NbCoAg (P6_3/mmc) was studied in r2SCAN meta-GGA (remark: without LO-TO splitting), where its highest optical phonon frequency at Γ equals 231 1/cm.
Within PET-OMat-S (machine-learned potential), Cu2Fe2Te3S (C2) (remark: not the ground state; doubtful: the cells may differ in a second way, such as a distortion that only some of them made, so their differences needn't come from the stated change; without LO-TO splitting) is found to have a highest optical phonon frequency at Γ of 375 1/cm.
Nb2TaMo (Cmm2) was studied in DFT (PBEsol), where its isotropic Poisson ratio (VRH) equals 0.371, its isotropic aggregate V_P equals 5.000 km s⁻¹, its speed of sound (shear waves, polycrystal) equals 2.263 km s⁻¹ and its Debye temperature Θ_D from the average sound velocity equals 295.8 K.
NbMo4Pt2Ru (P-4m2) was studied in SOGGA11, where its average volume per atom equals 15.6 Å³/atom.
Within DFT (PBEsol), Ga4B2As5Sb (P3m1) (remark: without LO-TO splitting) is found to have a highest optical phonon frequency at Γ of 595 1/cm.
Within HSE06 hybrid DFT, CsLiHgS2 (I-4m2) is found to have a D_calc of 5.127 g cm⁻³, a mean distance to the closest neighbouring atom of 2.801 Å, a lattice constant a of 4.269 Å, a c lattice constant of 14.38 Å and a ⟨d⟩ from the S site to its 4 NNs of 2.573 Å.
TaNb2Au6Ga3 (Cmmm) was studied in HSE03, where its calculated E_gap equals 0.00 eV.
CrPt2 (Immm) was studied in SG4 (remark: not the ground state; doubtful), where its average volume per atom equals 13.7 Å³/atom.
Within SevenNet-l3i5 (machine-learned potential), V2WMo2 (R-3m) is found to have an average volume per atom of 14.8 Å³/atom.
Within SOGGA, SrAuAl3 (I4mm) is found to have a DOS within ~0.2 eV of E_F of 0.378 states/eV per atom.
HfTiAgCu (P4mm) was studied in DFT (PBEsol), where its DOS within ~0.2 eV of E_F equals 0.573 states/eV per atom, its average Fermi velocity equals 4.122 10⁵ m/s, its G_VRH equals 62.65 GPa, its Young's modulus (Voigt–Reuss–Hill average) equals 163.1 GPa, its single-crystal elastic constant C11 equals 187.1 GPa and its single-crystal elastic constant C12 equals 108.8 GPa.
Within r2SCAN50, Ba3SrCl8 (Pm-3m) is found to have a calculated E_gap of 9.16 eV.
La4Pt2Cu5Ag (Fmm2) was studied in PET-OMat-S (machine-learned potential), where its Debye temperature Θ_D from the average sound velocity equals 165.1 K.
Within BLYP, ZnAgIn2Al6 (Amm2) (remark: doubtful: it includes the strain energy of another functional's geometry) is found to have an enthalpy of mixing ΔH_mix from the Cm end members ZnInAl3 and AgInAl3 of -3.227 meV/atom.
MnBeZn2O4 (I-42m) (in the MgBeZn2O4 lattice) was studied in DFT (PBEsol), where its maximum site-projected spin moment equals 3.995 Bohr magnetons.
Within DFT (PBEsol), HfTa2 (P-6m2) (in the HfZr2 lattice) is found to have a ρλ perpendicular to the c-axis of 7.505 10⁻¹⁶ Ω m² and a ρλ product along [001] of 19.16 10⁻¹⁶ Ω m².
Within r2SCAN meta-GGA, TaOs2In (Fm-3m) is found to have a formation energy per atom of -0.15 eV per atom.
NbRhCu (I4mm) was studied in DFT (PBEsol), where its average volume per atom equals 14.4 Å³/atom.
TaCuAl (Imma) was studied in DFT-LDA, where its DOS within ~0.2 eV of E_F equals 0.530 states/eV per atom.
VPt2S6 (C2/m) (in the SnPt2S6 lattice) was studied in HSE06+D3(BJ), where its DOS within ~0.2 eV of E_F equals 0.103 states/eV per atom, its spin polarisation of the electronic states near the Fermi level equals 40.99 % and its maximum site-projected spin moment equals 1.225 Bohr magnetons.
NbNi2 (I4/mmm) was studied in MACE-MPA-0 (machine-learned potential), where its single-crystal elastic constant C44 equals 99.65 GPa and its isotropic Poisson ratio (VRH) equals 0.325.
Pt3Cd (Pm-3m) ((001) in-plane biaxial strain of -1.6%) was studied in GAM, where its average volume per atom equals 16.7 Å³/atom.
Cd2Hg3Zn3Te8 (P3m1) was studied in HSE06 hybrid DFT, where its calculated E_gap equals 0.77 eV.
Within DFT (PBEsol), CsZnP (P-6m2) is found to have a formation energy per atom of -0.42 eV per atom.